{"compound": "reaction Ru(C6H6)(chd)* → Ru(C6H6)* + chd* on Ru(10-15) precovered with 5.9 NH per nm²", "system": "1.69 nm² cell, chd: 1,3-cyclohexadiene", "method": "rev-vdW-DF2", "remark": "this method missed its lab check on clean surfaces' barriers; the barrier may be far too high, as the path may not begin at the reactant's lowest pose; the layer rearranges into a higher form than its reference, and a lower one may exist; the search may have missed a lower arrangement of the layer; DFT didn't follow the whole path; it binds differently on the clean surface", "change in transition-state energy from the clean surface, with both energies relative to the gas [eV]": 2.63}
{"compound": "initially bare Co(0001), after adsorbing 28.5 H per nm²", "system": "removal of one surface atom as Co(g), 0.63 nm² cell", "method": "RPBE//r2SCAN+rVV10", "remark": "not checked against measurements; a lower structure may exist; an upper bound; its electronic state is in doubt", "lowest removal energy found among the sites, with any ligands supplied by the surface [eV]": 4.75}
{"compound": "bare hexagonal La2O3(0001)", "system": "ordered monolayer of the alcohol C8H18O (R-OH → RO* + H*, R = octyl, H* on a surface anion), 2.99 molecules per nm², 2 per cell", "method": "rev-vdW-DF2", "remark": "this kind of calculation missed its lab check; such changes were mostly too negative; includes a rearrangement of the surface", "work function shift ΔΦ on coating (vacuum-level step, excluding band bending) [eV]": -1.12}
{"compound": "rhodium aluminide (RhAl)", "space_group": "Pm-3m, #221", "system": "Sn diffusion by exchange with a vacancy, substitutional on the Al site, paired with V_Al", "method": "RPBE on r2SCAN geometries", "remark": "the same calculation in r2SCAN missed its lab check", "activation energy for diffusion with a frozen-in vacancy concentration [eV]": 1.61}
{"compound": "one additional S atom incorporated in an amorphous Ti35Al15N50 matrix", "system": "energetically most favourable site in one cell, with titanium neighbours 2.32, 2.43, 2.52 and 2.55 Å away, ZPVE omitted", "method": "PBEsol on rescaled r2SCAN geometries", "remark": "not checked against measurements; the glass itself settled at a site, which makes this unsure; a site's energy may be too low, if the glass itself settled; a most stable site has a host atom moved to another place, and a lower one may have been missed; a learned potential made the glass", "ΔE_sol per atom from triplet S2(g) at the lowest-energy site [eV]": -3.32}
{"compound": "reaction H2* → 2 H* on Al-terminated Al3Ta(110) precovered with 8.6 CH3 per nm²", "system": "supercell area of 1.4 nm²", "method": "optB88-vdW//rev-vdW-DF2", "remark": "the same calculation in rev-vdW-DF2 missed its lab check on clean surfaces' barriers; the layer has a lower arrangement that the search missed; the saddle is mainly another motion than the bond's breaking", "intrinsic activation energy of the surface step, from the adsorbed reactant [eV]": 0.66, "energy of the activated complex relative to the reactant in the gas phase [eV]": 0.58}
{"compound": "tantalum monocarbide (TaC)", "space_group": "Fm-3m, #225", "system": "freestanding 2.97 nm (111) film, 23 atomic layers, Ta-terminated on both sides, T = 300 K, transport along [10-1]", "method": "PBEsol + non-self-consistent spin-orbit coupling on rescaled r2SCAN geometries", "remark": "not checked against measurements", "conductance per unit width in the ballistic limit (Fermi energy shifted by -0.2 eV) [G₀/nm]": 22.8, "conductance per unit width in the ballistic limit (Fermi energy shifted by -0.1 eV) [G₀/nm]": 22.6, "conductance per unit width in the ballistic limit (Fermi energy shifted by +0.1 eV) [G₀/nm]": 20.8, "conductance per unit width in the ballistic limit (Fermi energy shifted by +0.2 eV) [G₀/nm]": 23.9}
{"compound": "rhombohedral bismuth(III) telluride", "system": "Ca dopant on a Bi site", "method": "HSE06", "r_min(Ca–Te), charge state q = -1 [Å]": 3.16, "displacement of Ca from the lattice site in charge state -1 [Å]": 0.11}
{"compound": "(11-20) facet of α-AlF3", "system": "reaction Al(C2H5)* + 2 F* → Al vacancy + AlF2(C2H5)(g) at a top Al atom (originally bonded to 5 F), 1.39 nm² supercell", "method": "rev-vdW-DF2//r2SCAN+rVV10", "remark": "not checked against measurements", "etch product desorption energy [eV]": 3.51}
{"compound": "one S atom on free-standing graphene with a 55-77 Stone-Wales defect", "system": "landing-site geometry", "method": "r2SCAN+rVV10", "remark": "bonds of the sheet break open; new bonds form within the sheet; the atom heals the defect", "vertical distance from the central plane of the sheet [Å]": 1.98, "net Bader charge of sulfur [e]": -0.11, "on-site magnetic moment of S within the PAW radius [Bohr magnetons]": 0.00, "nearest-neighbor distance from guest S to sheet C [Å]": 1.90, "maximum atomic displacement Δr_max within the membrane [Å]": 1.21, "total m_spin [Bohr magnetons]": 0.00}
{"compound": "γ-InSe in space group R3m with Br on 3.12% of its Se sites, N(Br) = 5.3×10²⁰ cm⁻³", "system": "layered bulk, ordered neutral dopant array, 3m site with 3 nearest In in its layer's upper half along z, undoped-host r2SCAN+rVV10 cell, no SOC", "method": "r2SCAN on r2SCAN+rVV10 geometries", "remark": "the same calculation in HSE06 missed its lab check; another form is close in energy, and other methods may prefer it; the sampled k-points may miss some valleys", "optical band gap widening (undoped host, same electron concentration, jellium background) [eV]": 0.875, "electron effective mass from the plasma frequency (undoped host in jellium, same n) [mₑ]": 0.344, "unscreened plasma energy ħω_p of the undoped host at the same electron density in jellium [eV]": 1.46}
{"compound": "interstitial O2 in amorphous In-Zn-O (In:Zn = 1:2)", "system": "at a site beside a void where it rests at charge 0 as a triplet O2 molecule, with O bonded to Zn at 2.25 Å, Zn at 2.41 Å, and O bonded to no metal, Fermi level at the conduction band minimum, against O2 gas", "method": "r2SCAN", "remark": "a learned potential made the glass; not checked against measurements, and a related check on crystals missed; without dispersion; one site in one model", "formation energy at charge -2 [eV]": 0.32}